First-principles data

Task: estimate the PET-OMat-S (machine-learned potential) result for Ta5Nb3Au2 in Amm2.
Answer: bulk modulus B0 176 GPa

Q: What does DFT-PBEsol give for tetragonal LaRuSi in P4/nmm?
A: The bulk modulus B0 is 80 GPa.

Task: estimate the DFT-PBEsol result for tetragonal Sc3Y2N5 in I4/mmm.
Answer: bulk modulus B0 189 GPa

Q: What does MACE-MPA-0 (machine-learned potential) give for orthorhombic Mg2Hg2STe3 in Pmm2?
A: The bulk modulus B0 is 37 GPa.

Task: estimate the DFT-PBEsol result for orthorhombic SnSiO4 in C2221.
Answer: bulk modulus B0 10 GPa

Q: What does DFT-PBEsol give for Sc2GeSb in R-3m?
A: The bulk modulus B0 is 75 GPa.

Q: What does PET-MAD-S 1.6 (machine-learned potential) give for monoclinic FrRbKH3 in C2/m?
A: The bulk modulus B0 is 14 GPa.

Q: What does PET-OMat-S (machine-learned potential) give for monoclinic IrBiP in P21/c?
A: The bulk modulus B0 is 128 GPa.

Task: estimate the SevenNet-l3i5 (machine-learned potential) result for tetragonal Hg2OTe in I-42d (remark: doubtful: it relaxed to a cell whose proportions differ from the given one's by over 8%).
Answer: bulk modulus B0 61 GPa

Task: estimate the PET-OMAD-S (machine-learned potential) result for TaZr2CN2 in I4mm.
Answer: bulk modulus B0 255 GPa

Task: estimate the PET-OMat-S+D3(BJ) (machine-learned potential) result for rhombohedral Sc6InAlN8 in R3m.
Answer: bulk modulus B0 201 GPa

Task: estimate the DFT-PBEsol result for Ti4CAs2N in P-3m1.
Answer: bulk modulus B0 188 GPa